{"formula": "rhombohedral La2PSe", "sg": "R-3m, No. 166", "xc": "r2SCAN+D3(BJ)-ATM", "calculated bandgap [eV]": 0.00}
{"formula": "cubic Y2CuAu", "sg": "Fm-3m, No. 225", "xc": "DFT-r2SCAN", "remark": "without LO-TO splitting", "highest optical phonon frequency at Γ [cm-1]": 165}
{"formula": "Mo5Cu", "sg": "P4/mmm", "xc": "DFT-HSE06", "remark": "doubtful: it includes the strain energy of another functional's geometry", "formation energy from the elements [eV/atom]": 0.23}
{"formula": "trigonal ZrSn2S2Se4", "sg": "P3m1, No. 156", "case": "-2.4% [0001] uniaxial strain", "xc": "r2SCAN+D3(BJ)", "wavenumber of the lowest-lying optical phonon at the Brillouin zone centre (negative if imaginary) [cm-1]": 23.48}
{"formula": "double perovskite strontium aluminum tantalate", "sg": "Fm-3m, No. 225", "xc": "r2SCAN+rVV10", "calculated bandgap [eV]": 4.18}
{"formula": "cubic MnCo2", "sg": "Fd-3m, No. 227", "xc": "DFT-r2SCAN", "density of states N(E) averaged over approximately EF ± 0.2 eV [states/eV per atom]": 0.813, "electron spin polarization in an energy window around EF [%]": -64.48, "maximum site-projected spin moment [Bohr magnetons]": 3.827}
{"formula": "monoclinic Ba2Fe2Rh2As3P", "sg": "C2, No. 5", "xc": "DFT-HSE06", "calculated bandgap [eV]": 0.00}
{"formula": "hafnium lead carbide MAX phase", "case": "-0.75% isotropic strain within the (0001) plane", "xc": "DFT-r2SCAN", "density of states N(E) averaged over approximately EF ± 0.2 eV [states/eV per atom]": 0.373, "strain energy [meV per atom]": 1.907, "direction-averaged in-plane stress σip (positive for tension) [GPa]": -2.216}
{"formula": "TiMoGe2Si2", "sg": "Amm2", "case": "-2% uniaxial strain along [001]", "xc": "DFT-HSE06", "density of states N(E) averaged over approximately EF ± 0.2 eV [states/eV per atom]": 0.326, "strain energy [meV per atom]": 6.516, "uniaxial stress (tension positive) [GPa]": -7.325}
{"formula": "tetragonal MgHg2Te3", "sg": "I-4m2, No. 119", "xc": "DFT-PBEsol", "average volume per atom [Å³ per atom]": 34.1}
{"formula": "AlYPd2", "sg": "P4/mmm", "xc": "DFT-HSE06", "wavenumber of the lowest-lying optical phonon at the Brillouin zone centre (negative if imaginary) [cm-1]": 84.51}
{"formula": "tetragonal InGa4As5", "sg": "I-4m2, No. 119", "measured": "Ga0.8In0.2As (alloy, F-43m): band gap 1.13 eV (film, 300 K, direct; epitaxial single crystal on (100) GaAs, n = 1e17-1e18 cm-3, electroreflectance)", "xc": "DFT-HSE06", "calculated bandgap [eV]": 1.08}
{"formula": "AgCd2InS4", "sg": "I-42m", "case": "-4.5% biaxial strain in the (001) plane", "xc": "DD-r2SCANH", "calculated bandgap [eV]": 2.07}
{"formula": "cubic perovskite strontium ferrate(IV)", "case": "+1.5% [001] uniaxial strain", "xc": "DFT-HSE06", "average volume per atom [Å³ per atom]": 11.4}
{"formula": "cubic FeTaF6", "sg": "Fm-3m, No. 225", "case": "-2% [001] uniaxial strain", "xc": "DFT-r2SCAN", "magnetization M [μB/atom]": 0.38}
{"formula": "orthorhombic WNi2", "sg": "Cmcm, No. 63", "xc": "DFT-PBEsol", "wavenumber of the lowest-lying optical phonon at the Brillouin zone centre (negative if imaginary) [cm-1]": 129.6, "electron-phonon coupling strength λ": 0.183, "mean free path le of conduction electrons at 300 K [nm]": 10.52}
{"formula": "chalcopyrite zinc silicon nitride", "case": "+1% biaxial strain in (001), no Poisson relaxation", "xc": "DFT-r2SCAN", "strain energy [meV per atom]": 2.872, "direction-averaged in-plane stress σip (positive for tension) [GPa]": 4.617}
{"formula": "monoclinic H4SnN2F2", "sg": "C2/m, No. 12", "xc": "rVV10", "wavenumber of the lowest-lying optical phonon at the Brillouin zone centre (negative if imaginary) [cm-1]": 114.5}
{"formula": "tetragonal Mg2YPt2", "sg": "I4/mmm, No. 139", "xc": "r2SCAN+SOC", "density of states N(E) averaged over approximately EF ± 0.2 eV [states/eV per atom]": 0.456}
{"formula": "rhombohedral BeHgMg2S4", "sg": "R3m, No. 160", "xc": "DFT-PBEsol", "formation energy from the elements [eV/atom]": -0.94}
{"formula": "orthorhombic Cs2ZnSn", "sg": "Cmcm, No. 63", "xc": "SevenNet-l3i5 (machine-learned potential)", "remark": "doubtful: it relaxed to a cell whose proportions differ from the given one's by over 8%", "Debye temperature (elastic) [K]": 93.77}
{"formula": "B2 RhAl", "sg": "Pm-3m", "case": "-2% uniaxial strain along [110]", "xc": "PET-OMat-S (machine-learned potential)", "average volume per atom [Å³ per atom]": 13.4}
{"formula": "GaBNP", "sg": "P3m1", "case": "-3.6% biaxial strain in the (0001) plane", "xc": "optB88-vdW", "effective mass of electrons [m_0]": 0.25}
{"formula": "tetragonal InAl3Sb4", "sg": "I-42m, No. 121", "case": "-2% isotropic strain within the (100) plane", "xc": "DFT-PBEsol", "average volume per atom [Å³ per atom]": 29.8}